| crystal | space group | theory | energy relative to the P3121 structure [meV/atom] |
|---|---|---|---|
| BeF2 | P6222 | PBEsol | 2.94 |